Simulation summary

Crystal & Space group & Case & Method & Electron affinity [eV] \\
\hline
(112̄0) Cd₂Zn₃STe₄ surface & R3m, rhombohedral & film thickness 6.5 Å & r²SCAN & 3.53 \\
CaPb₂O₂Cl₂ & - & atomically thin sheet & r²SCAN & 2.81 \\